DFT results

formula, case, theory, remark, arithmetic mean of the Cl-Mo ICOHP over added Cl atoms bonded to 2 Mo [eV], ICOBI-derived mean bond order of Cl–Mo bonds formed by added Cl having 2 Mo in the first coordination shell
"initially bare Mo(100), after adsorbing 1.3 Cl per nm²", 0.79 nm² cell, r2SCAN+rVV10, "a rebuilt layer, which a real surface needn't reach; from a provisional projection; r2SCAN+rVV10's magnetism here may be an artefact", -2.52, 0.37